DFT results

At the r²SCAN+rVV10 level, Zr-for-Hf substitution at the (010)-plane 180° ferroelectric domain wall in o-phase (Pca2_1) Hf0.5Zr0.5O2 (with the tetragonal pattern kept and the polar layers in register, cations ordered in planes that alternate along c, at +1% biaxial strain across the polar axis, charge 0, defect at (0, 0, 0) of the non-polar parent's cell, one defect per 53 Å² of wall, wall moving with oxygen staying in its cation tetrahedron) (remark: not checked against measurements) shows an Ea for the wall step through the defect, easier direction of 0.135 eV, a migration barrier for the domain-wall step through the defect, harder direction of 0.163 eV, a highest overall energy barrier for domain-wall motion past the defect in the easier direction of 0.207 eV, an overall DW propagation barrier across the defect site (harder direction) of 0.210 eV and a domain-wall propagation barrier in the absence of the defect, at equal wall area of 0.187 eV.